Computed values

compound & symmetry & case & functional & remark & result \\
\hline
H-passivated Ge(110) (one H per top Ge atom) in which 6.6 H/nm² have been swapped for Br & - & surface unit cell of 1.36 nm² & r2SCAN+rVV10 & from a provisional projection & mean ICOHP of the intact back bonds to Ge before the modification (surface Ge bonded to 1 Br of the added atoms) -5.32 eV; mean ICOHP of the intact back bonds to Ge after the modification (surface Ge bonded to 1 Br of the added atoms) -5.30 eV \\
gaseous InH3(OH2) & - & name: aquatrihydridoindium & binary-encounter-Bethe (BEB) theory on G0W0 levels//ωB97X-D3(BJ) & not checked against measurements & electron energy at the peak of the ionization cross section 76 eV \\
zircon-type hafnium orthosilicate & - & complex formed by substitutional phosphorus on the silicon site and substitutional titanium on the hafnium site, charge -3, spin 1, about C1 symmetry, nucleus: O with 1 P at 1.56 Å and 1 Hf at 2.05 Å, 2.83 Å from the atom with the most spin & r2SCAN on HSE06 geometries & - & quadrupole coupling eQVzz/h of ¹⁷O -5.71 MHz; net spin on the atom (in its Voronoi cell) 0.036 electrons \\
bare GaN(10$\bar{1}$0) surface & - & W atom (bonded to 6 F, and to N of the surface) of intact adsorbed WF6, at a coverage of 1.01/nm² & r2SCAN ΔSCF on r2SCAN+rVV10 geometries & its lab check passed, but had no case like this; partly dissociated, with a bond stretched by over 18%; its calibration, in a metal, may not carry over; less sure, as electrons probably drifted into a level that the hole pulls down; functionals disagree widely; less sure for a transition metal in a compound & core-level W 4f7/2 binding energy (from the vacuum level of the adsorbate-free surface, calibrated to one measured line) 41.33 eV \\
h-boron nitride & #194 & complex formed by substitutional oxygen on the nitrogen site and substitutional silicon on the boron site, at the measured lattice, charge -1, spin 1/2, about C1 symmetry, nucleus: O with 2 B at 1.39 to 1.40 Å, part of the defect, 2.37 Å from the atom with the most spin & PBEsol on HSE06 geometries & this charge is never the stable one & isotropic ¹⁷O hyperfine coupling a -73.4 MHz; axial ¹⁷O hyperfine coupling b (A∥ = a + 2b) -8.04 MHz; quadrupole coupling eQVzz/h of ¹⁷O -5.07 MHz; net spin on the atom (in its Voronoi cell) 0.071 electrons \\
β-gallium(III) oxide & #12 & complex formed by substitutional magnesium on the gallium site and substitutional tin on the gallium site, charge +1, spin 1/2, on the Ga site with 6 O at a mean 2.00 Å and the Ga site with 6 O at a mean 2.00 Å, about C1 symmetry, nucleus: O with 2 Ga at 1.81 to 1.82 Å and 1 Mg at 1.98 Å, 2.89 Å from the atom with the most spin & PBEsol on HSE06 geometries & - & isotropic ¹⁷O hyperfine coupling a -5.30 MHz; axial ¹⁷O hyperfine coupling b (A∥ = a + 2b) -13.8 MHz; quadrupole coupling eQVzz/h of ¹⁷O 4.32 MHz; net spin on the atom (in its Voronoi cell) 0.089 electrons \\
protolytic elimination of HCl from MoO$_2$Cl$_2$ + CH$_3$SH to form MoO$_2$(CH$_3$S)Cl in the gas phase & - & - & r2SCAN-D4//ωB97X-D3(BJ) & the same calculation in ωB97M-V missed its lab check on transition metals' reaction enthalpies & reaction enthalpy at 298 K 17.3 kJ/mol \\
hexagonal germania & - & substitutional phosphorus on the germanium site, defect charge +1, C2 point symmetry & RPBE at r2SCAN's lattice & - & mean distance from P to 4 O neighbours (for the defect's P) 1.561 Å \\